First-principles data

Task: estimate the r²SCAN+rVV10 result for SrTiO3 (perovskite, 8 f.u. cell, 1 Ca in place of Sr, 1 Hf in place of Ti) (disorder modeled by one quasirandom supercell at zero stress) (remark: not checked against measurements; the perovskite cell's tilts and polarity may come from its cation order).
Answer: energy relative to 0.875 perovskite SrTiO3 + 0.125 perovskite CaHfO3 70.4 meV per formula unit